1. Sr$_2$Sn(100) on top of Si(110), fit 2: r2SCAN+rVV10 ideal work of separation (W$_{sep}$) 1.46 J m-2, minimum interfacial distance 2.62 Å, interface dipole -3.03 eV
2. RbCl(110)/SrTiO$_3$(110) interface: r2SCAN+rVV10 with HSE06 band edges valence band offset E$_v$(RbCl) − E$_v$(SrTiO$_3$) -0.781 eV, conduction band offset E$_c$(RbCl) − E$_c$(SrTiO$_3$) 2.18 eV